Q: What does HSE12 give for triclinic Br3 Cl3 Ge1 Rb1 Sc1 [P1]?
A: The computed VBM–CBM gap is 4.48 eV.

Task: estimate the r2SCAN result for ScGa4AlP6 [P3m1].
Answer: atomic volume 21.2 A^3/atom